1. magnesium on the aluminum site near the interface of a-Al2O3 on a-InGaZnO4, 0.5 Å into the amorphous Al2O3 from interface 2, at a site bonded to 4 O: r²SCAN (remark: one site in one model; a metastable level in HSE06; the glass itself may hold the carrier; not converged with the cell's size; the same calculation in HSE06 missed its lab check) E(0/-1) − EV, with EV of amorphous InGaZnO4 0.46 eV
2. O vacancy with 2 added H near the a-SiO2/a-InGaZnO4 interface (model 2), 1.2 Å into the amorphous InGaZnO4 from interface 1: HISS (remark: one site in one model; one charge is only metastable; the passivant doesn't stay bonded at the defect; the defect moves or rebonds away from this site; includes a wider rearrangement of the stack; an unsure charge correction; the same calculation in HSE06 missed its lab check) E(+4/+3) − EV, with EV of amorphous InGaZnO4 7.49 eV, E(+4/+2) − EV, with EV of amorphous InGaZnO4 4.63 eV
3. Sn on Ga's site with added F near the interface of amorphous HfO2 on amorphous InGaZnO4, 1.1 Å into the amorphous InGaZnO4 from interface 1: TASK (remark: one site in one model; a metastable level in HSE06; the glass itself may hold the carrier; the passivant doesn't stay bonded at the defect; includes a wider rearrangement of the stack; involves a charge at which the stack's own anions bond to each other; the same calculation in HSE06 missed its lab check) E(+2/+1) − EV, with EV of amorphous InGaZnO4 0.62 eV